DFT results

crystal, system, theory, remark, vertical photoionisation energy for electron release from charge state -1 [eV], "vertical luminescence energy for valence-band hole capture, initial defect charge -1 [eV]"
α-quartz SiO2, "pair made of carbon substituting for silicon and a hydrogen interstitial defect (C(Si)–H(i)), total magnetic moment 1 μB for q = 0 and 0 μB for q = -1, metastable configuration at q = -1", HSE06, it has rearranged away from the named sites; one charge is never the lowest (negative U); such energies were too low in their lab check, 3.72, 4.11